DFT results

[r2SCAN meta-GGA] GaPdY (Pnma): width of the photon-energy range with indefinite permittivity = 0.00 eV, CIE 1976 a,b chroma = 13, color coordinate L* = 77, a* (redness/greenness) = 5, b* = 12, minimum plasma frequency over polarization directions = 3.07 eV
[r2SCAN meta-GGA] MoS4Sn2Ta (P-6m2): width of the photon-energy range with indefinite permittivity = 0.42 eV, CIE 1976 a,b chroma = 8, color coordinate L* = 70, a* (redness/greenness) = -7, b* = -4, flat-surface solar absorptance = 47 %
[r2SCAN meta-GGA] spinel CuRh2S4 (Fd-3m): width of the photon-energy range with indefinite permittivity = 0.00 eV, CIE 1976 a,b chroma = 7, color coordinate L* = 71, a* (redness/greenness) = 1, b* = -7, minimum plasma frequency over polarization directions = 1.88 eV
[r2SCAN+rVV10] BaZr2SbTe5 (Imm2): width of the photon-energy range with indefinite permittivity = 0.83 eV, CIE 1976 a,b chroma = 7, color coordinate L* = 67, a* (redness/greenness) = 2, b* = -7, minimum plasma frequency over polarization directions = 0.87 eV
[r2SCAN meta-GGA] C14 zirconium dialuminide (P63/mmc): width of the photon-energy range with indefinite permittivity = 0.00 eV, CIE 1976 a,b chroma = 0.00, color coordinate L* = 78, a* (redness/greenness) = 0.00, b* = 0.00, minimum plasma frequency over polarization directions = 2.12 eV
[r2SCAN meta-GGA] PTaV (Pnma): width of the photon-energy range with indefinite permittivity = 0.00 eV, CIE 1976 a,b chroma = 4, color coordinate L* = 79, a* (redness/greenness) = 2, b* = 3, minimum plasma frequency over polarization directions = 4.02 eV
[r2SCAN meta-GGA] CaCu3Zn2 (Cmmm): width of the photon-energy range with indefinite permittivity = 0.00 eV, CIE 1976 a,b chroma = 18, color coordinate L* = 91, a* (redness/greenness) = -1, b* = 18, minimum plasma frequency over polarization directions = 6.27 eV
[r2SCAN meta-GGA] Ca2Pd2Ge (Fdd2): width of the photon-energy range with indefinite permittivity = 0.00 eV, CIE 1976 a,b chroma = 8, color coordinate L* = 78, a* (redness/greenness) = 2, b* = 7, minimum plasma frequency over polarization directions = 1.08 eV
[r2SCAN meta-GGA] Ca2Co3NiB4 (C222): width of the photon-energy range with indefinite permittivity = 0.00 eV, CIE 1976 a,b chroma = 10, color coordinate L* = 71, a* (redness/greenness) = 2, b* = 9, minimum plasma frequency over polarization directions = 3.38 eV
[r2SCAN meta-GGA] LiPtSn (F-43m): width of the photon-energy range with indefinite permittivity = 0.00 eV, CIE 1976 a,b chroma = 15, color coordinate L* = 90, a* (redness/greenness) = -2, b* = 15, minimum plasma frequency over polarization directions = 7.12 eV
[r2SCAN meta-GGA] AlLiPd2 (Fm-3m): width of the photon-energy range with indefinite permittivity = 0.00 eV, CIE 1976 a,b chroma = 8, color coordinate L* = 82, a* (redness/greenness) = 2, b* = 8, minimum plasma frequency over polarization directions = 7.37 eV
[r2SCAN meta-GGA] Mg3NiPt2Sn3 (P-62m): width of the photon-energy range with indefinite permittivity = 0.00 eV, CIE 1976 a,b chroma = 3, color coordinate L* = 80, a* (redness/greenness) = -3, b* = 2, minimum plasma frequency over polarization directions = 4.80 eV
[r2SCAN+rVV10] Ag6O (P-3m1): width of the photon-energy range with indefinite permittivity = 0.00 eV, CIE 1976 a,b chroma = 20, color coordinate L* = 89, a* (redness/greenness) = -4, b* = 19, minimum plasma frequency over polarization directions = 4.56 eV
[r2SCAN meta-GGA] PdGe (palladium monogermanide) (P213): width of the photon-energy range with indefinite permittivity = 0.00 eV, CIE 1976 a,b chroma = 2, color coordinate L* = 84, a* (redness/greenness) = -1, b* = 1, minimum plasma frequency over polarization directions = 2.75 eV
[r2SCAN+rVV10] LuSe3 (Cmcm): width of the photon-energy range with indefinite permittivity = 2.52 eV, CIE 1976 a,b chroma = 17, color coordinate L* = 85, a* (redness/greenness) = -6, b* = 16, minimum plasma frequency over polarization directions = 0.50 eV
[r2SCAN meta-GGA] HgMg2Sr2 (Immm): width of the photon-energy range with indefinite permittivity = 0.00 eV, CIE 1976 a,b chroma = 6, color coordinate L* = 83, a* (redness/greenness) = 6, b* = -1, minimum plasma frequency over polarization directions = 3.12 eV
[r2SCAN+rVV10] BaZn2 (Imma): width of the photon-energy range with indefinite permittivity = 0.00 eV, CIE 1976 a,b chroma = 5, color coordinate L* = 79, a* (redness/greenness) = 0.00, b* = -5, minimum plasma frequency over polarization directions = 3.39 eV
[r2SCAN meta-GGA] Cd2LiPd (Fm-3m): width of the photon-energy range with indefinite permittivity = 0.00 eV, CIE 1976 a,b chroma = 34, color coordinate L* = 92, a* (redness/greenness) = -2, b* = 34, minimum plasma frequency over polarization directions = 8.04 eV
[r2SCAN meta-GGA] B3TaW (Cmcm): width of the photon-energy range with indefinite permittivity = 0.00 eV, CIE 1976 a,b chroma = 8, color coordinate L* = 86, a* (redness/greenness) = -2, b* = 8, minimum plasma frequency over polarization directions = 3.88 eV
[r2SCAN+rVV10] PtSnZn (Pnma): width of the photon-energy range with indefinite permittivity = 0.00 eV, CIE 1976 a,b chroma = 4, color coordinate L* = 83, a* (redness/greenness) = 0.00, b* = 4, minimum plasma frequency over polarization directions = 5.13 eV
[r2SCAN meta-GGA] Hg3Mg5Sb (P63/mcm): width of the photon-energy range with indefinite permittivity = 0.00 eV, CIE 1976 a,b chroma = 1, color coordinate L* = 91, a* (redness/greenness) = 1, b* = 0.00, minimum plasma frequency over polarization directions = 4.24 eV
[r2SCAN meta-GGA] Mo11Nb4 (I4/m): width of the photon-energy range with indefinite permittivity = 0.00 eV, CIE 1976 a,b chroma = 1, color coordinate L* = 81, a* (redness/greenness) = 0.00, b* = -1, minimum plasma frequency over polarization directions = 6.61 eV
[r2SCAN meta-GGA] SrCuSn2 (Cmcm): width of the photon-energy range with indefinite permittivity = 0.00 eV, CIE 1976 a,b chroma = 4, color coordinate L* = 76, a* (redness/greenness) = -1, b* = 4, minimum plasma frequency over polarization directions = 2.44 eV
[r2SCAN+rVV10] BiZr2 (I4/mmm): width of the photon-energy range with indefinite permittivity = 0.00 eV, CIE 1976 a,b chroma = 6, color coordinate L* = 73, a* (redness/greenness) = 3, b* = 5, minimum plasma frequency over polarization directions = 2.43 eV
[r2SCAN meta-GGA] In2Sn2Sr (C2/m): width of the photon-energy range with indefinite permittivity = 0.00 eV, CIE 1976 a,b chroma = 3, color coordinate L* = 85, a* (redness/greenness) = 0.00, b* = -3, minimum plasma frequency over polarization directions = 4.72 eV
[r2SCAN meta-GGA] AsNa6Pd2 (P-62m): width of the photon-energy range with indefinite permittivity = 0.39 eV, CIE 1976 a,b chroma = 14, color coordinate L* = 80, a* (redness/greenness) = 2, b* = 14, minimum plasma frequency over polarization directions = 2.44 eV
[r2SCAN meta-GGA] BaGePt (P213): width of the photon-energy range with indefinite permittivity = 0.00 eV, CIE 1976 a,b chroma = 2, color coordinate L* = 72, a* (redness/greenness) = 0.00, b* = -2, minimum plasma frequency over polarization directions = 2.43 eV
[r2SCAN meta-GGA] Au3Ca2 (I4/mmm): width of the photon-energy range with indefinite permittivity = 0.00 eV, CIE 1976 a,b chroma = 7, color coordinate L* = 83, a* (redness/greenness) = -1, b* = 7, minimum plasma frequency over polarization directions = 3.80 eV
[r2SCAN meta-GGA] HgPb7Pd4 (P-43m): width of the photon-energy range with indefinite permittivity = 0.00 eV, CIE 1976 a,b chroma = 10, color coordinate L* = 90, a* (redness/greenness) = -1, b* = 10, minimum plasma frequency over polarization directions = 5.25 eV
[r2SCAN meta-GGA] LuNi2Si2 (I4/mmm): width of the photon-energy range with indefinite permittivity = 0.00 eV, CIE 1976 a,b chroma = 9, color coordinate L* = 72, a* (redness/greenness) = 6, b* = 8, minimum plasma frequency over polarization directions = 4.68 eV
[r2SCAN meta-GGA] CNbTi (R3m): width of the photon-energy range with indefinite permittivity = 0.00 eV, CIE 1976 a,b chroma = 3, color coordinate L* = 77, a* (redness/greenness) = -1, b* = 3, minimum plasma frequency over polarization directions = 4.21 eV
[r2SCAN meta-GGA] BaZn2Si2 (I4/mmm): width of the photon-energy range with indefinite permittivity = 0.00 eV, CIE 1976 a,b chroma = 3, color coordinate L* = 77, a* (redness/greenness) = 0.00, b* = -3, minimum plasma frequency over polarization directions = 3.16 eV